DFT results

compound, symmetry, system, functional, remark, result, measured
HgZn4SSe4, #160, -, DFT-r2SCAN, -, unit-cell edge length a 4.023 angstrom; c-axis lattice parameter 49.88 angstrom, -
Pb4CdS5, Immm, -, DFT-r2SCAN, -, unit-cell edge length a 4.116 angstrom; lattice constant b 5.929 angstrom; c-axis lattice parameter 20.81 angstrom; crystal density 7.203 g/cm³; mean nearest-neighbour distance 2.852 angstrom; minimum distance between any two atoms 2.746 angstrom, -
Mg2SiO4 (dimagnesium silicate), #36, "Ca_Mg (4-fold site), substituted fraction x = 1/12", DFT-r2SCAN, -, unit-cell edge length a 2.790 angstrom; lattice constant b 9.448 angstrom; c-axis lattice parameter 9.412 angstrom; mean distance between the dopant and its 4 nearest neighbours 2.225 angstrom; lattice volume change on a per-atom basis 2.198 %, -
Mn2Ga5, #127, -, DFT-r2SCAN, -, unit-cell edge length a 8.800 angstrom; c-axis lattice parameter 2.693 angstrom; crystal density 7.302 g/cm³; mean nearest-neighbour distance 2.625 angstrom; minimum distance between any two atoms 2.603 angstrom, "a = 8.803, c = 2.694 Å (Mn2Hg5 type)"
B1 strontium monoxide, -, "Hf_Sr, substituted fraction x = 1/16", DFT-r2SCAN, -, unit-cell edge length a 5.115 angstrom; mean distance between the dopant and its 6 nearest neighbours 2.169 angstrom; lattice volume change on a per-atom basis -3.142 %, -
ZrNb2CN2, #164, -, DFT-r2SCAN, -, unit-cell edge length a 3.185 angstrom; c-axis lattice parameter 7.761 angstrom; crystal density 7.721 g/cm³; mean nearest-neighbour distance 2.231 angstrom; minimum distance between any two atoms 2.204 angstrom, -
Cs2LaLuS4, #164, -, DFT-r2SCAN, -, unit-cell edge length a 4.164 angstrom; c-axis lattice parameter 16.14 angstrom, -
Nb2Mn3Pd, P63/mmc, -, DFT-r2SCAN, -, unit-cell edge length a 4.764 angstrom; c-axis lattice parameter 8.330 angstrom, -
BaZnGa, P63/mmc, -, DFT-r2SCAN, -, unit-cell edge length a 4.385 angstrom; c-axis lattice parameter 10.33 angstrom; crystal density 5.257 g/cm³; mean nearest-neighbour distance 2.894 angstrom; minimum distance between any two atoms 2.532 angstrom, -
ZrSeTe, #8, "Cl_Te (site 1 of 4), substituted fraction x = 1/12", r²SCAN+D3(BJ), -, unit-cell edge length a 14.77 angstrom; lattice constant b 3.865 angstrom; c-axis lattice parameter 13.39 angstrom; mean distance between the dopant and its 3 nearest neighbours 2.733 angstrom; lattice volume change on a per-atom basis -0.925 %, -
CaLaPt4Sn2, #187, "Cd_Sn, substituted fraction x = 1/8", DFT-r2SCAN, -, unit-cell edge length a 4.578 angstrom; c-axis lattice parameter 9.365 angstrom; mean distance between the dopant and its 6 nearest neighbours 2.789 angstrom; lattice volume change on a per-atom basis -0.071 %, -
Ba3VO5, I4/mcm, "Sr substituting for Ba (10-fold site), 1 in 12", DFT-r2SCAN, -, unit-cell edge length a 7.251 angstrom; c-axis lattice parameter 11.88 angstrom; mean distance between the dopant and its 10 nearest neighbours 3.021 angstrom; lattice volume change on a per-atom basis -0.532 %, -
RuAgSn4, #69, "Bi_Sn, substituted fraction x = 1/16", DFT-r2SCAN, -, unit-cell edge length a 9.500 angstrom; lattice constant b 9.529 angstrom; c-axis lattice parameter 11.48 angstrom; mean distance between the dopant and its 13 nearest neighbours 3.277 angstrom; lattice volume change on a per-atom basis 1.156 %, -
MnFeAl2, #225, -, DFT-r2SCAN, doubtful: the cell may not be fully relaxed, unit-cell edge length a 5.873 angstrom, -
TiV2Sn, P42/mmc, "Nb substituting for Ti, 25% Nb", DFT-r2SCAN, -, unit-cell edge length a 5.080 angstrom; c-axis lattice parameter 4.963 angstrom; lattice volume change on a per-atom basis 0.764 %, -
GaAlBP3, #156, -, DFT-r2SCAN, -, unit-cell edge length a 3.649 angstrom; c-axis lattice parameter 9.103 angstrom, -